Within DFT (r2SCAN), Zr3GeO8 (space group I-42m) is found to have a depth of the self-trapped hole's level of 1.36 eV and a hole self-trapping energy of 0.424 eV.